* Ba₃ZrTi₂O₉ (P4/mmm), +3% shear strain between [100] and [001]: hybrid DFT (HSE06) calculated electronic band gap 3.23 eV
* IrMoO₅ (Amm2): SevenNet-l3i5 (machine-learned potential) mean atomic volume 13.4 Å3/atom
* AlN, +2% uniaxial strain along [0001]: GLLB-SC harmonic mean of the directional hole effective masses 0.803 m_e
* C40 CrSi₂, +3% uniaxial strain along [0001]: hybrid DFT (HSE06) calculated direct band gap 1.670 eV; vs measured: unstrained CrSi2 (P6222): smallest direct gap = 0.67 eV (optical absorption)